| Compound | Symmetry | Theory | Result |
|---|---|---|---|
| tetragonal Sc2AlN3 | I4/mmm, no. 139 | PBEsol | elastic constant C44 183.2 GPa; Poisson's ratio (Hill average) 0.195; longitudinal speed of sound in a polycrystal 10.17 km/s; transverse speed of sound in a polycrystal 6.262 km/s; elastic Debye temperature 944.1 K |
| tetragonal U2PN2 | I4/mmm, no. 139 | SevenNet-l3i5 (machine-learned potential) | elastic constant C44 4.30 GPa; Poisson's ratio (Hill average) 0.411 |
| tetragonal SrRuGa | P4/nmm, no. 129 | MACE-MPA-0 (machine-learned potential) | elastic constant C44 17.99 GPa; Poisson's ratio (Hill average) 0.171; longitudinal speed of sound in a polycrystal 2.992 km/s; transverse speed of sound in a polycrystal 1.886 km/s; elastic Debye temperature 211.5 K |
| tetragonal Y2Au2Bi | P4/mbm, no. 127 | PET-OMat-S (machine-learned potential) | elastic constant C44 28.71 GPa; Poisson's ratio (Hill average) 0.361; longitudinal speed of sound in a polycrystal 3.138 km/s; transverse speed of sound in a polycrystal 1.463 km/s; elastic Debye temperature 168.2 K |
| rhombohedral InBiTe2 | R-3m, no. 166 | PET-OMat-S (machine-learned potential) | elastic constant C44 24.64 GPa; Poisson's ratio (Hill average) 0.263; longitudinal speed of sound in a polycrystal 2.513 km/s; transverse speed of sound in a polycrystal 1.425 km/s; elastic Debye temperature 144.2 K |
| tetragonal LiBaBi | P4/nmm, no. 129 | PET-OMAD-S (machine-learned potential) | elastic constant C44 13.31 GPa; Poisson's ratio (Hill average) 0.210; longitudinal speed of sound in a polycrystal 2.776 km/s; transverse speed of sound in a polycrystal 1.681 km/s; elastic Debye temperature 174.9 K |
| hexagonal La6In2Al | P-62m, no. 189 | PET-MAD-S 1.6 (machine-learned potential) | elastic constant C44 19.47 GPa; Poisson's ratio (Hill average) 0.344; longitudinal speed of sound in a polycrystal 3.224 km/s; transverse speed of sound in a polycrystal 1.573 km/s; elastic Debye temperature 164.0 K |
| tetragonal Ca3Mg4La | P4/mmm, no. 123 | MACE-MPA-0 (machine-learned potential) | elastic constant C44 25.91 GPa; Poisson's ratio (Hill average) 0.247 |
| hexagonal La2YScO6 | P-6m2, no. 187 | MACE-MPA-0+D3(BJ) (machine-learned potential) | elastic constant C44 23.97 GPa; highest zone-centre vibration of the computed cell 628.1 cm⁻¹; energy of mixing from LaScO3 and LaYO3 in the P-6m2 structure 17.70 meV/atom; Poisson's ratio (Hill average) 0.358; longitudinal speed of sound in a polycrystal 5.961 km/s; transverse speed of sound in a polycrystal 2.805 km/s |
| Hf2WSi2 | P4/mbm | PET-OMat-S (machine-learned potential) | elastic constant C44 135.6 GPa; Poisson's ratio (Hill average) 0.220; longitudinal speed of sound in a polycrystal 5.337 km/s; transverse speed of sound in a polycrystal 3.197 km/s; elastic Debye temperature 412.0 K |
| tetragonal Cr2Rh3 | I4/mmm, no. 139 | PET-OMat-S (machine-learned potential) | elastic constant C44 154.4 GPa; Poisson's ratio (Hill average) 0.228; longitudinal speed of sound in a polycrystal 5.782 km/s; transverse speed of sound in a polycrystal 3.431 km/s; elastic Debye temperature 479.2 K |
| trigonal Ba2SH2 | P-3m1, no. 164 | PBEsol | elastic constant C44 21.86 GPa; Poisson's ratio (Hill average) 0.271; longitudinal speed of sound in a polycrystal 3.952 km/s; transverse speed of sound in a polycrystal 2.215 km/s; elastic Debye temperature 251.2 K |
| Ti3W2Zn | P4/mmm | PET-OMat-S (machine-learned potential) | elastic constant C44 36.84 GPa; Poisson's ratio (Hill average) 0.388; longitudinal speed of sound in a polycrystal 4.301 km/s; transverse speed of sound in a polycrystal 1.839 km/s; elastic Debye temperature 245.3 K |
| tetragonal BaSr2Sc2O6 | I4/mmm, no. 139 | SevenNet-l3i5 (machine-learned potential) | elastic constant C44 45.47 GPa; Poisson's ratio (Hill average) 0.305; longitudinal speed of sound in a polycrystal 5.771 km/s; transverse speed of sound in a polycrystal 3.059 km/s; elastic Debye temperature 401.5 K |
| trigonal Ba3FeNb2O9 | P-3m1, no. 164 | SevenNet-l3i5 (machine-learned potential) | elastic constant C44 27.35 GPa; highest zone-centre vibration of the computed cell 759.8 cm⁻¹; Poisson's ratio (Hill average) 0.369; longitudinal speed of sound in a polycrystal 5.348 km/s; transverse speed of sound in a polycrystal 2.436 km/s; elastic Debye temperature 335.9 K |
| trigonal K2PdNiH6 | P-3m1, no. 164 | PET-OMat-S (machine-learned potential) | elastic constant C44 6.30 GPa; Poisson's ratio (Hill average) 0.276 |